When an H atom (of a hydroxyl; nearest O at 0.997 and 1.73 Å; its O has Ga at 1.87 Å (which has 4 O), Ga at 2.05 Å (5 O)) at interstitial H (charge +1; as a hydroxyl; nearest metals Ga at 2.2 Å, Ga at 2.5 Å, Ga at 2.7 Å, In at 2.8 Å and Ga at 3.3 Å) in amorphous In-Ga-Zn oxide (In:Ga:Zn = 2:2:1) is calculated with LAK on r2SCAN geometries (remark: such values missed their lab check, which had only other elements; a learned potential made the glass), the quadrupole coupling C_Q of ²H is 0.203 MHz and the field-gradient asymmetry η is 0.08.

We ran PBEsol on r2SCAN geometries on amorphous Si₄O₅N₂ with one added Cu atom (charge 0, mean over cells) (remark: not checked against measurements; a learned potential made the glass; charge or spin leaves the guest in some cells; a lower path may be missing) and found that its barrier to migrate 10 Å from its lowest site is 2.50 eV.

We ran rev-vdW-DF2 on SiH₃* on Ru/Si-terminated RuSi(110) (CsCl-type) (0.97 nm² cell) (remark: the surface itself rearranges) and found that its work function (7.2 per nm²) is 4.62 eV, its mean Bader charge per adsorbate (7.2 per nm²) is 0.13 e, its work function (8.2 per nm²) is 4.83 eV and its mean Bader charge per adsorbate (8.2 per nm²) is 0.10 e.

We ran r2SCAN ΔSCF on r2SCAN+rVV10 geometries on an O atom (bonded to C, and to 2 Mo of the surface) of intact adsorbed tBuCOOH on Mo(110) with half a monolayer of O adsorbed at three-fold hollows in a (2×1) pattern (coverage 0.89 per nm²) (remark: not checked against measurements) and found that its core-level O 1s binding-energy shift (relative to O bonded to C in gaseous tBuCOOH, after adding the adsorbate-free surface's work function) is -0.06 eV, its initial-state part of the O 1s shift (relative to O bonded to C in gaseous tBuCOOH, after adding the adsorbate-free surface's work function) is 2.81 eV and its final-state (screening) part of the O 1s shift (relative to O bonded to C in gaseous tBuCOOH, after adding the adsorbate-free surface's work function) is -2.87 eV.

We ran r2SCAN-D4//PBE0-D3(BJ) on the gas-phase reaction GaH2(NiPr2) → GaH + HNiPr2 (remark: not checked against measurements) and found that its activation enthalpy at 298 K (one step) is 220.8 kJ/mol.

When titanium-doped Hf₀.₅Zr₀.₅O₂, antipolar orthorhombic phase (Pbca), dopant concentration 6.25% of cation sites (clamped to the polar phase's (001) plane at -3% biaxial strain, in its own lowest orientation, one quasi-random Hf15Zr15Ti2O64 cell) is calculated with r2SCAN+rVV10, the effective coordination number of Ti is 6.4, the mean bond length of Ti is 2.038 Å, the effective coordination number of Hf is 6.8, the mean bond length of Hf is 2.127 Å, the effective coordination number of Zr is 6.8 and the mean bond length of Zr is 2.139 Å.

When a near-interface Si dangling bond backed by three Si, SiO₂ on Si(001) (0.7 Å into the Si from interface 2, total charge 0, reaction: Si• + H2 → Si-H + H) is calculated with HISS (remark: one path at one site in one model; the released atom ends up bonded, not free; an end point may not be fully relaxed; the path dips below its end; the same calculation in HSE06 missed its lab check), the reaction energy (final less initial state) is 0.13 eV.

We ran r²SCAN on Ti on Zn's site in zinc-blende ZnSe (space group F-43m) and found that its distance from the Ti atom to its nearest neighbour, Se (charge +1) is 2.50 Å, its displacement of the Ti atom from the lattice site (charge +1) is 0.06 Å, its distance from the Ti atom to its nearest neighbour, Se (charge 0) is 2.56 Å and its displacement of the Ti atom from the lattice site (charge 0) is 0.04 Å.

We ran LDA on polar orthorhombic (Pca21) ZrO2 with Gd on 6.25% of the cation sites and compensating vacancies on 1.56% of the O sites ((001) film at -1% biaxial strain, one quasi-random Zr30Gd2O63 cell) (remark: not checked against measurements) and found that its lattice constant a is 5.164 Å, its lattice constant b is 4.992 Å and its lattice constant c is 5.110 Å.

We ran GGA-PBEsol on polar o-ZrO₂ co-doped with cation-site Ga (3.12%) and anion-site F (1.56%) (stress-free, one quasi-random Zr31GaO63F cell, single domain, axis 1 the long one and 3 along the polarization as counted from fluorite) (remark: not checked against measurements) and found that its piezoelectric constant e33 is -1.61 C/m², its piezoelectric constant e31 is -1.80 C/m², its piezoelectric constant e32 is -1.84 C/m², its piezoelectric constant e15 is -0.34 C/m² and its piezoelectric constant e24 is 0.77 C/m².

We ran transition-state theory on optB88-vdW//r2SCAN+rVV10 on butanethiol adsorbed on bare TiC(100) (1.21 nm² cell) (remark: not checked against measurements) and found that its Arrhenius activation energy of molecular desorption (250 °C) is 0.97 eV, its log10 of the rate constant of molecular desorption in s⁻¹ (150 °C) is 5.9, its log10 of the rate constant of molecular desorption in s⁻¹ (250 °C) is 8.1, its log10 of the rate constant of molecular desorption in s⁻¹ (350 °C) is 9.6 and its log10 of the rate constant of molecular desorption in s⁻¹ (450 °C) is 10.7.

When an O atom (bonded to 1 In, 1 Ga and 2 Zn; 3.60 Å from the defect) at an O vacancy (charge +2; the missing O was bonded to 1 Ga and 3 Zn; nearest metals Zn at 2.1 Å, Zn at 2.1 Å, Ga at 2.1 Å, Zn at 2.3 Å and Ga at 3.1 Å) in amorphous InGaZnO4 is calculated with LAK on r2SCAN geometries (remark: such values missed their lab check; a learned potential made the glass), the quadrupole coupling C_Q of ¹⁷O is 2.87 MHz.

When the dissociation of adsorbed Nb(CH₃)₃Cl₂ into adsorbed Nb(CH₃)₂Cl₂ and CH₃ on the Si-terminated NbSi₂(101̄2) surface is calculated with optB88-vdW//rev-vdW-DF2 (remark: the same calculation in rev-vdW-DF2 missed its lab check), the activation barrier from the adsorbed reactant is 0.16 eV and the energy of the transition state relative to the gas-phase reactant is -1.40 eV.

We ran GGA-PBEsol on a supported Mo4 cluster on SiO₂(101) in the α-cristobalite phase, terminated with 4.9 Si-H groups/nm² (lowest form found, unreacted with the surface) (remark: the same calculation in r2SCAN+rVV10 missed its lab check; rests on an intact structure that is metastable against reacting with the surface; a cluster reacted with the surface in this method; the flat form may be barely stable, or a saddle; the heaped form may be barely stable, or a saddle; the flat form isn't level) and found that its binding energy per atom against isolated adatoms (positive if bound) is 3.39 eV, its energy per atom relative to the bulk metal is 3.61 eV, its binding energy per atom against free atoms (positive if bound) is 3.51 eV and its energy to split into adsorbed clusters of 2 and 2 atoms is 4.10 eV.

We ran RPBE//rev-vdW-DF2 on the reaction CH3N* → CH3* + N* on Ni-terminated δ-Ni2Si(100) (axes b < a < c) and found that its activation barrier from the adsorbed reactant is 1.59 eV.

When RhCl₃ on Rh(111) is calculated with detailed balance with unit sticking on r2SCAN+rVV10//rev-vdW-DF2 (remark: the same calculation in rev-vdW-DF2 missed its lab check on binding energies; some starts fell apart, so it may be short-lived; the slab's lower magnetic state isn't used), the log10 of the desorption rate constant in s⁻¹ (200 °C) is -38.2, the log10 of the desorption rate constant in s⁻¹ (300 °C) is -28.5 and the log10 of the desorption rate constant in s⁻¹ (400 °C) is -21.7.